PtRuW2 in P4/mmm, No. 123, in the W2RuNi lattice by DFT (r2SCAN) => bulk modulus B 452 GPa
Fe2Ir4Pt3 in C2/m, No. 12, in the Fe2Ir4Ni3 lattice by DFT (r2SCAN) => magnetic moment 0.7 μ_B/atom
Ca3GaIn2Mg3 in P-62m, No. 189 by PET-OMAD-S (machine-learned potential) => bulk modulus B 36 GPa
CdHgMg4Se8Sn2 in Pm, No. 6 by HSE12 => theoretical minimum vertical band gap 2.241 eV